Calculated properties

With LDA, we obtain for tetragonal P42/nmc ZrO2 with Ge substituting 3.12% of the cations (fully relaxed, single Zr31GeO64 SQS) (remark: the same calculation in r2SCAN+rVV10 missed its lab check) an energy relative to the polar orthorhombic Pca2_1 phase of -17.9 meV per formula unit.